Calculated properties

| Compound | Space group | Case | Theory | Remark | Result |
|---|---|---|---|---|---|
| MoW2Si6 | C222, no. 21 | - | HSEsol | - | calculated lowest direct band-gap energy E_dir 1.029 eV |
| Mn3Li3SbO8 | C2/m, no. 12 | (001) in-plane biaxial strain of +3.6% | MACE-MPA-0 (machine-learned potential) | - | cell volume per atom 11.8 Å³ per atom |
| YAs3O8 | Cm | - | LAK | - | me* 1.40 mₑ |
| SnPbSe2Te | - | ultrathin sheet | rev-vdW-DF2 | doubtful | work function φ 5.56 eV |
| Ca2SbCl | P3m1, no. 156 | - | DFT (PBEsol) | - | lattice parameter along the a axis 4.577 Å; cell parameter along the c axis 7.298 Å; ρ_calc 2.976 g/cm^3; avg. NN distance rNN 2.869 Å |
| Sn4Ag3Rh | P2/m, no. 10 | - | DFT (PBEsol) | - | E_form -0.12 eV atom⁻¹ |
| rock-salt tin telluride | Fm-3m, no. 225 | (001) in-plane biaxial strain of +2% | WC | - | ΔE vs. the undeformed cell 10.42 meV/atom; half-trace of the in-plane stress tensor (compression negative) 2.484 GPa |
| WVS3Se | P3m1, no. 156 | keeping the TaWS3Se lattice | optB88-vdW | - | magnetic moment 0.11 Bohr magnetons per atom |
| L10 FeNi | P4/mmm | +2% biaxial strain in the (001) plane, other dimensions held | PET-OMat-S (machine-learned potential) | - | lowest optical phonon frequency at Γ (imaginary shown as negative) 192.5 cm⁻¹ |
| WSeTe | - | ultrathin sheet, under an in-plane biaxial strain of +3% | HSE06@PBE | doubtful | E_vac − E_VBM 4.80 eV |
| Zn4SnSeTe4 | Cm, no. 8 | - | PET-OMAD-S (machine-learned potential) | without LO-TO splitting | ω_max(Γ) 213 cm⁻¹ |
| Ge3Si2 | R-3m | +1.2% biaxial strain in the (0001) plane | r2SCAN meta-GGA | - | cell volume per atom 22.1 Å³ per atom |